Simulation summary

the surface reaction CH<sub>3</sub>CH(CH<sub>2</sub>)NCHCNC(CH<sub>2</sub>)CH<sub>3</sub>(a) → CH<sub>3</sub>C(CH<sub>2</sub>)NCCHN(a) + CH<sub>3</sub>CHCH<sub>2</sub>(a) over Ni-terminated Ni<sub>2</sub>Si(100) (δ phase, axes b < a < c) was studied in optB88-vdW//rev-vdW-DF2 (remark: not checked against measurements), where its reaction energy (each species adsorbed separately) equals -0.46 eV. Within HSE06 hybrid DFT, an N dangling bond (backed by three Ga) with S in place of the N near the interface of Al2O3 on GaN(0001) (1.3 Å into the GaN from interface 2, the N face, (000-1), of GaN against Al2O3) (remark: one site in one model; shallow levels aren't counted) is found to have a stable charge across the gap of GaN of 0.00 e. Within LAK on r²SCAN geometries, an In atom (bonded to 6 O; 2.81 Å from the defect) at interstitial H (charge +1; as a hydroxyl; nearest metals Zn at 2.4 Å, Zn at 2.6 Å, Zn at 2.6 Å, In at 2.7 Å and In at 2.8 Å) in amorphous InZnO_x (In/Zn = 1/2) (remark: such values missed their lab check, which had only other elements; a learned potential made the glass) is found to have a quadrupole coupling C_Q of ¹¹⁵In of -259 MHz. the reaction Zr(N(CH3)2)2* + H* → Zr(N(CH3)2)* + HN(CH3)2* on Si-terminated ZrSi2(021) (axes c < a < b) was studied in r²SCAN+rVV10//rev-vdW-DF2 (remark: the same calculation in rev-vdW-DF2 missed its lab check; the saddle is only one stage's, and another may be higher; DFT didn't follow the whole path), where its activation barrier from the separately adsorbed reactants equals 1.20 eV. Within HSE06 ΔSCF on r²SCAN geometries, an In atom (neighbours O at 2.12, 2.12, 2.13 and 2.18 Å; H at 1.80 Å; nearest metal Ga at 3.12 Å; 1.8 Å from the defect) at interstitial H (charge -1; as H on metal; nearest metals In at 1.8 Å, In at 2.0 Å, Ga at 2.8 Å, In at 3.0 Å and Ga at 3.1 Å) in amorphous InGaO_x (In/Ga = 3/1) (remark: not checked against measurements; a learned potential made the glass; usually not the lowest form at this charge; without the cell's charged background, about 0.2 eV higher per unit of positive charge) is found to have a core-level In 3d binding-energy shift (relative to its element's mean in the defect-free film) of -0.19 eV. Within RPBE//rev-vdW-DF2, the reaction MoO2Cl2(g) + CH3OH(g) → Mo(s) + HCHO(g) + O2(g) + 2 HCl(g) (remark: this method missed its lab check, putting depositions too far uphill) is found to have an electronic reaction energy of 6.55 eV, a reaction free energy with each gas at 1 bar (200 °C) of 5.03 eV, a reaction free energy with each gas at 1 bar (300 °C) of 4.78 eV and a reaction free energy with each gas at 1 bar (400 °C) of 4.52 eV. Co<sub>2</sub>(CO)<sub>8</sub>(cr) (molecular crystal, space group P21/m, 4 formula units per primitive cell) was studied in r²SCAN-D4//rev-vdW-DF2 (remark: the same calculation in rev-vdW-DF2 missed its lab check on differences between like compounds; melting and decomposition are ignored; this method overstates metal-organics' vapor pressures, on average over tenfold), where its log10 of the vapor pressure in Pa (-50 °C) equals -2.7, its log10 of the vapor pressure in Pa (0 °C) equals 1.0, its log10 of the vapor pressure in Pa (25 °C) equals 2.3, its log10 of the vapor pressure in Pa (50 °C) equals 3.5 and its sublimation temperature at a vapor pressure of 1 Torr equals 294 K. Within rev-vdW-DF2, the CH<sub>2</sub> adsorbate on (021)-oriented C49 TiSi<sub>2</sub> terminated by its Si plane (lattice constants a < c < b) is found to have a net Bader charge on the adsorbate of -1.07 e, a work function change on adsorption (one adsorbate per 1.36 nm²) of -0.06 eV and a highest harmonic wavenumber of the adsorbate of 3053 cm-1. Diffusion of the Al<sub>Ni</sub>-V<sub>Ni</sub> complex in MnP-type NiSi (space group Pnma) (path: the lowest for long-range travel along one line) was studied in RPBE (remark: a rival form or path lies close; not checked against measurements), where its lowest principal value of the saddle's elastic dipole less the ground state's orientation average (positive if it expands the crystal) equals 0.0 eV, its middle principal value of the saddle's elastic dipole less the ground state's orientation average (positive if it expands the crystal) equals 7.1 eV and its highest principal value of the saddle's elastic dipole less the ground state's orientation average (positive if it expands the crystal) equals 14.4 eV. Within r2SCAN meta-GGA, an O atom (bonded to 1 In, 1 Ga and 1 Zn; 3.31 Å from the defect) at interstitial H (charge -1; as H on metal; nearest metals Ga at 1.6 Å, Ga at 2.0 Å, In at 2.6 Å, Zn at 3.5 Å and Zn at 3.5 Å) in InGaZnO<sub>4</sub> quenched into the amorphous state at 270 K ps⁻¹ (remark: such values missed their lab check; a learned potential made the glass; usually not the lowest form at this charge) is found to have a quadrupole coupling C_Q of ¹⁷O of -4.30 MHz and a field-gradient asymmetry η of 0.67. the gas-phase dissociative electron attachment e⁻ + WOF4(OMe2) → WF4(OMe2) + O⁻ was studied in r²SCAN-D4//ωB97X-D3(BJ) (remark: not checked against measurements), where its thermochemical threshold energy at 0 K equals 6.36 eV. Within HSE06 hybrid DFT, W<sub>i</sub> in m-ZrO<sub>2</sub> (remark: a lower state may be missing; spin-orbit coupling matters here, and is left out; less sure for a partly filled d or f shell; an unsure finite-size correction; the host's gap may be too narrow; this method missed its lab check) is found to have a transition level above valence band (+6/+5) of 1.17 eV and a transition level below conduction band (+6/+5) of 4.10 eV. gaseous ZrCp(OH) (name: (cyclopentadienyl)(hydroxo)zirconium) was studied in ωB97X-D3(BJ), where its zero-point energy equals 2.621 eV. N occupying the oxygen site in amorphous 4:2:3 In-Ga-Zn oxide (at an O site originally bonded to Ga at 1.88 Å, Zn at 2.05 Å, Zn at 2.06 Å, In at 2.41 Å) was studied in r2SCAN meta-GGA (remark: a learned potential made the glass; not checked against measurements, and a related check on crystals missed; a single hole may be bound too weakly; one site in one model), where its transition level below conduction band (+1/0) equals 0.94 eV, its transition level below conduction band (0/-1) equals 1.04 eV, its transition level above valence band (+1/0) equals 0.32 eV and its transition level above valence band (0/-1) equals 0.21 eV. charge-compensated Gd-doped tetragonal Hf<sub>0.5</sub>Zr<sub>0.5</sub>O<sub>2</sub> (P42/nmc) with Gd on 6.25% of cation sites and vacancies on 1.56% of O sites (clamped to the polar phase's (111) plane at +2% biaxial strain, in its own lowest orientation, one quasi-random Hf15Zr15Gd2O63 cell) was studied in DFT-LDA (remark: not checked against measurements; the tetragonal cell is distorted, and is tetragonal only on average), where its mean optical permittivity equals 5.25. Within r²SCAN with a full core hole, a random O atom in amorphous oxide with a metal composition of In:Ga:Zn = 1:3:2 (defect-free) (remark: such values missed their lab check; a learned potential made the glass) is found to have an onset of the O K-edge absorption (where the cross-section reaches 0.25 Mb, with 1 eV broadening, calibrated to ZnO's measured peak, mean over the 3 sites where it's bonded to 2 In and 1 Ga) of 531.45 eV, an onset of the O K-edge absorption (where the cross-section reaches 0.25 Mb, with 1 eV broadening, calibrated to ZnO's measured peak, mean over the 3 sites where it's bonded to 1 In, 1 Ga and 1 Zn) of 531.96 eV, a centroid of the O K-edge absorption (over 528 to 548 eV, with 1 eV broadening, calibrated to ZnO's measured peak, mean over 32 sites) of 538.66 eV, a centroid of the O K-edge absorption (over 528 to 548 eV, with 1 eV broadening, calibrated to ZnO's measured peak, lowest of 32 sites) of 538.20 eV, a centroid of the O K-edge absorption (over 528 to 548 eV, with 1 eV broadening, calibrated to ZnO's measured peak, highest of 32 sites) of 539.36 eV and a scatter (1σ) of the centroid of the O K-edge absorption (over 32 sites) of 0.27 eV. Within transition-state theory on r²SCAN+rVV10, the reaction [CH3O3S]* + Ru(tmm)(CO)3 → [CH3O3S]Ru(tmm)(CO)2* + CO (Ru(tmm)(CO)3 = tricarbonyl(trimethylenemethane)ruthenium) at a full inhibitor layer of methanesulfonic acid (bound by MeSO3H → CH3SO3* + ½ H2; 5.7 per nm²), less one molecule per cell, on clean Ru(0001) surface (1.57 nm² cell, gas at 10 Pa) (remark: not checked against measurements; with estimated vibrations) is found to have a Arrhenius activation energy of the reaction from the adsorbed state (250 °C) of 1.47 eV, a log10 of the prefactor of the reaction from the adsorbed state in s⁻¹ (250 °C) of 12.5, a log10 of the rate constant of the reaction from the adsorbed state in s⁻¹ (250 °C) of -1.7, a log10 of the reverse rate constant in s⁻¹ (250 °C) of 7.3, a Arrhenius activation energy of desorption of the gaseous product (250 °C) of 0.44 eV and a log10 of the prefactor of desorption of the gaseous product in s⁻¹ (250 °C) of 14.6. Within B2GP-PLYP-D3(BJ)//ωB97X-D3(BJ), the gas-phase dissociative electron attachment e⁻ + TaCl(NMe2) → TaCl + NMe2⁻ (remark: not checked against measurements; a ground state's spin is unsure; spin-contaminated) is found to have a thermochemical threshold energy at 0 K of 3.94 eV. Within DFT (PBEsol), cubic NiSi<sub>2</sub> (space group Fm-3m) (r2SCAN structure) is found to have a ballistic conductance per area (across the (001) plane) of 0.543 ×10¹⁵ S/m², a ballistic conductance per area (across the (110) plane) of 0.575 ×10¹⁵ S/m² and a ballistic conductance per area (across the (111) plane) of 0.613 ×10¹⁵ S/m². attack by H<sub>2</sub>O<sub>2</sub>, with retention of its O–O bond, that ruptures the Si–O bond of a Si(OH)<sub>2</sub>F-OSi(OH)<sub>3</sub> cluster representing SiO<sub>2</sub> in aqueous medium (3 further explicit waters, etchant at 1 mol/L, associative path) was studied in PBE0-D3(BJ)/SMD//B3LYP-D4 (remark: this method missed its lab check), where its Gibbs energy barrier at 25 °C (largest rise from the reactants or any minimum reached first) equals 77.8 kJ/mol and its log10 of the Eyring rate per bond in s⁻¹ (25 °C, 1 mol/L of etchant) equals -0.8. An Al atom (bonded to 2 C and Cl, and to O of the surface) of intact adsorbed AlMe2Cl on Si(100)-(2×1) with every dimer capped by one OH and one H, the OH groups aligned on one side of the row (coverage 0.85 per nm²) was studied in HSE06 ΔSCF on r²SCAN+rVV10 geometries (remark: its lab check passed, but had no case like this; its calibration, in a metal, may not carry over), where its core-level Al 2p3/2 binding energy (from the vacuum level of the adsorbate-free surface, calibrated to one measured line) equals 77.79 eV. the reaction H2O* → OH* + H* on Si-terminated tetragonal MoSi2(112) precovered with 14.5 O per nm² (1.24 nm² cell) was studied in RPBE//rev-vdW-DF2 (remark: not checked against measurements; the surface itself rearranges; the layer rearranges into a lower form than its reference; the layer has a lower arrangement that the search missed; may include a further rebuilding of the surface), where its reaction energy (each species adsorbed separately) equals -0.36 eV. an isolated neutral Y–Hg atom pair (lowest electronic state found, spin-unrestricted) was studied in scalar-relativistic r²SCAN, where its expectation value of S² (1.4 Å apart) equals 3.76, its expectation value of S² (1.5 Å apart) equals 3.76, its expectation value of S² (1.6 Å apart) equals 3.76, its expectation value of S² (1.8 Å apart) equals 3.76, its expectation value of S² (2 Å apart) equals 3.76 and its expectation value of S² (2.2 Å apart) equals 3.76. Within scalar-relativistic Hartree-Fock, an isolated neutral K–Lu atom pair (lowest electronic state found, spin-unrestricted) (remark: unlike r2SCAN's) is found to have a net number of unpaired spins (0.45 Å apart) of 2, a net number of unpaired spins (0.5 Å apart) of 2, a net number of unpaired spins (0.6 Å apart) of 2, a net number of unpaired spins (0.7 Å apart) of 2, a net number of unpaired spins (0.8 Å apart) of 2 and a net number of unpaired spins (0.9 Å apart) of 4. S<sub>i</sub> in cubic Ir (space group Fm-3m) (most stable site, S next to 6 Ir, S taken from S2 gas) was studied in r2SCAN meta-GGA (remark: not checked against measurements; the small cell strains the interstitial, raising its energy), where its solution energy (without zero-point energy) equals 4.44 eV and its solution energy (with zero-point energy) equals 4.51 eV. SiF<sub>3</sub>I_ads → SiF<sub>2</sub>I_ads + F_ads on silicon-terminated tetragonal WSi<sub>2</sub>(112) was studied in r²SCAN+rVV10//rev-vdW-DF2 (remark: the same calculation in rev-vdW-DF2 missed its lab check), where its activation barrier from the adsorbed reactant equals 0.89 eV and its energy of the transition state relative to the gas-phase reactant equals 0.49 eV. N on Si's site with added H near the interface of HfO2/SiO2 on Si0.75Ge0.25(001) strained to Si (2.7 Å into the Si0.75Ge0.25 from interface 1, the upper (001) face of Si0.75Ge0.25 against SiO2) was studied in r2SCAN meta-GGA (remark: one site in one model; not checked against measurements), where its binding energy (positive if bound) relative to interstitial H 6.6 Å into the Si0.75Ge0.25 (Fermi level at the VBM of Si0.75Ge0.25) equals 2.02 eV, its binding energy (positive if bound) relative to interstitial H 6.6 Å into the Si0.75Ge0.25 (Fermi level at mid-gap of Si0.75Ge0.25) equals 2.30 eV and its binding energy (positive if bound) relative to interstitial H 6.6 Å into the Si0.75Ge0.25 (Fermi level at the CBM of Si0.75Ge0.25) equals 1.80 eV. Within PBEsol (partly with r²SCAN force constants) + T-matrix and Boltzmann transport, Zr<sub>Si</sub> in β-Si<sub>3</sub>N<sub>4</sub> (neutral, averaged over directions) (remark: the same calculation in r2SCAN missed its lab check; may not be converged in the phonon mesh; this method makes the pure crystal's conductivity far too high; a defect's relative effect may be much too large) is found to have a threshold defect concentration (lowering the lattice thermal conductivity at 300 K by 10%) of 2.6e+18 cm⁻³ and a threshold defect concentration (lowering the lattice thermal conductivity at 300 K by 50%) of 4.1e+19 cm⁻³. rutile-phase TiO<sub>2</sub> containing 1 Mg in place of Ti and 1 vacant O site per 8 formula units (lowest arrangement found, (101) film clamped to the lattice of SnO2, space group P1, the ideal rutile cell's axes) was studied in DFT-LDA (remark: not checked against measurements; for one orientation of the dopants; undoped rutile TiO2 comes out much too soft; includes local shifts around the defects), where its mean polar displacement of Ti along a equals 0.066 Å, its mean polar displacement of Ti along b equals 0.012 Å and its mean polar displacement of Ti along c equals 0.104 Å. Within HSE06 hybrid DFT, H_i near the a-HfO<sub>2</sub>/a-In<sub>2</sub>O<sub>3</sub> interface (3.0 Å into the amorphous HfO2 from interface 2, bonded to 1 O at charge +1, bonded to 3 Hf at charge -1, Fermi level at the VBM of amorphous In2O3, against H2 molecules) (remark: one site in one model; not checked against measurements) is found to have a formation energy (charge +1) of -2.73 eV. Within PBE0-D3(BJ), the gas-phase reaction TaH3 → TaH2 + H (remark: spin-orbit coupling is treated only roughly) is found to have a Ta-H distance to the leaving ligand in the reactant of 1.788 Å, a total Wiberg-Mayer bond order to the leaving ligand of 0.89, a relaxed force constant of the bond that breaks of 192 N/m, a Bader charge on the leaving ligand in the reactant of -0.52 e and an electronic dissociation energy to unrelaxed fragments of 312 kJ/mol. Within HSE06 on r²SCAN+rVV10 geometries, polar orthorhombic (Pca21) ZrO2 with Pb on 3.12% of the cation sites and compensating vacancies on 1.56% of the O sites (stress-free, one quasi-random Zr31PbO63 cell, uniform polarization reversal through the tetragonal structure) (remark: not checked against measurements) is found to have a switching barrier of 43.0 meV per formula unit.